Task: estimate the r²SCAN+rVV10 result for CoCp2 adsorbed on Si(111), with one H on each top Si atom (coverage 0.87 per nm², intact) (remark: the gap nearly closes, so it's sensitive to the cell and method).
Answer: d_min(Co_ads···H_surf), nonbonded 3.22 Å and largest change in Co–C bond distance upon adsorption -0.018 Å